| crystal | symmetry | experiment | theory | bulk modulus [GPa] |
|---|---|---|---|---|
| AgSbTe2 | Amm2 | AgSbTe2 (Fm-3m): bulk modulus 45 GPa | SOGGA | 66 |